Q: What does r2SCAN give for the As-As pair (As on Si's site) in NiSi in Pnma (MnP type structure, 96-site supercell, 2.80 Å apart, on lattice sites 2.65 Å apart, sharing 2 host neighbours)?
A: The change in relaxation volume upon pair formation is 0.3 Å^3, the maximum host-atom displacement is 0.06 Å, the Bader charge on As is -0.09 e, the shortest arsenic-nickel distance is 2.28 Å and the off-centre shift of arsenic relative to its lattice site is 0.08 Å.

Q: What does r2SCAN give for Cl on one Ni site paired with O displaced from the center of a second, vacant Ni site in cubic nickel monoaluminide (NiAl) in Pm-3m, no. 221 (CsCl-type structure, 108-site supercell, pair separation 5.19 Å, lattice-site separation 4.05 Å, no shared host neighbors, O coordinated by 4 Al and 1 Ni)?
A: The change in relaxation volume upon pair formation is 0.0 Å^3, the maximum host-atom displacement is 0.29 Å, the Bader charge on Cl is -1.19 e, the shortest chlorine-aluminum distance is 2.41 Å, the off-centre shift of chlorine relative to its lattice site is 0.26 Å and the Bader charge on O is -1.71 e.

Q: What does r2SCAN give for the Zr_Cu–Cl_Cu defect pair in cubic copper (Cu) in Fm-3m, no. 225 (supercell of 108 sites, pair 4.00 Å apart on sites 3.57 Å apart, no host atom adjacent to both)?
A: The change in relaxation volume upon pair formation is 1.2 Å^3, the maximum host-atom displacement is 0.13 Å, the Bader charge on Zr is 1.49 e, the shortest zirconium-copper distance is 2.62 Å, the off-centre shift of zirconium relative to its lattice site is 0.05 Å and the Bader charge on Cl is -0.60 e.